r2SCAN gives Y2AgAu3 (P4mm) a main component Vzz of the EFG tensor at Ag of -1.83 ×10²¹ V/m² and a η of the EFG at Ag of 0.00.

r2SCAN predicts that NiPtCuZn (F-43m) has an ε2^inter(3 eV) of 9.9 and an ε2^inter(5 eV) of 5.9.

r2SCAN gives BaPtCu2 (R3m) a Cu–Cu nearest-neighbor distance of 2.53 Å, a dNN(Pt–Cu) of 2.53 Å and a dNN(Ba–Cu) of 2.97 Å.

r2SCAN predicts that Ti4SnSiC2 (P-6m2) has a theoretical SOC-corrected band gap of 0.00 eV.

r2SCAN with spin–orbit coupling gives TaO2(OH) (P1) a spin-orbit-induced spin splitting in the valence band of 0.00 meV, a conduction-band split-off energy of 0.43 eV, a conduction-band spin splitting of 10 meV and a k-linear conduction-band spin-splitting coefficient of 0.17 eV Å.

r2SCAN predicts that Mg3Zn2Ga4 (C2/m) has an atomic volume of 18 Å³/atom.

r2SCAN gives MgCr6P4 (P-6m2) a logarithmic volume derivative of the magnetic moment of 1.67 and a bulk modulus −V(∂P/∂V) of 102 GPa.

r2SCAN+rVV10 gives K3Ca2SnCl9 (P-3m1) a dNN(Ca–Cl) of 2.64 Å, a dNN(Sn–Cl) of 2.78 Å and a dNN(K–Cl) of 3.39 Å.

r2SCAN+rVV10 predicts that C20H22CuN4O8 (P-1) has an electron DOS effective mass of 12 m_e, an effective DOS Nc (T = 300 K) of 9.9e+20 cm⁻³, an energy separation to the next conduction band of the same spin of 1.03 eV, an energy offset to the CBM of the other spin channel of 1.04 eV, a hole eff. mass of 3.2 m_e and a density-of-states mass md* for holes of 3.4 m_e.

r2SCAN gives MnAu6Ga (C2/m) an average Bader volume of Mn of 11.2 Å^3, an average Bader volume of Au of 18.9 Å^3 and an average Bader volume of Ga of 12.5 Å^3.

r2SCAN gives Ba2InGe (Amm2) a product of resistivity and electron mean free path along the least favourable axis of 190 ×10⁻¹⁶ Ω m² and a spin polarization of the current of 7 %.

r2SCAN gives Hf3ZrN (Immm) a magnitude of CQ(N) of 0.163 MHz and a highest zero-field quadrupole resonance frequency of the N nuclei of 0.149 MHz.

r2SCAN predicts that MgRh2IrO6 (R3) has an electron DOS effective mass of 16 m_e, an effective DOS Nc (T = 300 K) of 1.5e+21 cm⁻³, an energy separation to the next conduction band of the same spin of 0.88 eV, a hole eff. mass of 6.7 m_e, a density-of-states mass md* for holes of 16 m_e and a valence band effective density of states Nv at 300 K of 1.6e+21 cm⁻³.

r2SCAN predicts that Mg5Ag4Ge (P4/mmm) has a formation energy per atom of -0.2 eV/atom.

r2SCAN predicts that AgPdTe (P4/nmm) has a 450 nm reflectance of 46 %, a 550 nm reflectance of 30 %, a 633 nm reflectance of 19 % and a 650 nm reflectance of 17 %.

r2SCAN predicts that Ba2PtSnO6 (R-3m) has a r2SCAN gap without SOC of 1.58 eV.

r2SCAN+rVV10 gives KScGe2Cl8 (P-1) a 3p orbital population per Cl atom (occupied states) of 5.4 and a mean energy of the filled chlorine 3p states measured from the valence band edge of -1.98 eV.

r2SCAN gives NbPd14Sb (P4/mmm) a lightness in the CIE L*a*b* color space of 85, a colour parameter a* of 0.00, a b* (CIELAB color) of 3 and a C*ab of 3.

r2SCAN gives W2RhIr9 (P4/mmm) a Drude plasma frequency of 5.12 eV, a √⟨v_F²⟩ of 4.49 ×10⁵ m/s, a resistivity–mean free path product (ρλ) of 9.40 ×10⁻¹⁶ Ω m², a lowest free-carrier plasma energy of 3.56 eV, a maximum plasma energy ħω_p of 5.74 eV and a resistivity × MFP along the best axis of 7.62 ×10⁻¹⁶ Ω m².

r2SCAN with spin–orbit coupling gives TlNbO(P2O7) (P21/c) a spin-orbit-induced spin splitting in the valence band of 0.00 meV, an α (VB spin splitting) of 0.00 eV Å, a conduction-band spin splitting of 0.00 meV and a k-linear conduction-band spin-splitting coefficient of 0.00 eV Å.

r2SCAN+rVV10 shifted to the HSE06 gap gives C16H28N2O5S (P1) a n∞ of 1.60, an optical permittivity ε_opt of 2.55, an index of refraction at 589 nm of 1.61, a long-wavelength birefringence of 0.048, an optical anisotropy Δn (589 nm) of 0.050 and an Abbe number of 62.

r2SCAN predicts that Ba12SrAg5 (Immm) has an Ag–Ag nearest-neighbor distance of 2.88 Å, a dNN(Ba–Ag) of 3.38 Å and a dNN(Ba–Sr) of 4.27 Å.

r2SCAN+rVV10 gives La6SeCl8 (R-3) a ⟨q_Bader⟩(La) of 1.49 e, a ⟨q_Bader⟩(Se) of -1.65 e and a ⟨q_Bader⟩(Cl) of -0.91 e.

r2SCAN gives CaYIrPd (F-43m) an average Bader volume of Ca of 12.2 Å^3, an average Bader volume of Y of 14.8 Å^3, an average Bader volume of Ir of 29.8 Å^3 and an average Bader volume of Pd of 24.3 Å^3.